Simulation summary

crystal & space group & method & remark & total magnetic moment per atom [μB/atom] \\
\hline
SmGaSb2 & C2221 & DFT (r2SCAN) & 4f moments left out & 0.00 \\
NaAl5Ti2O12 & Pbam & r2SCANh & - & 0.00 \\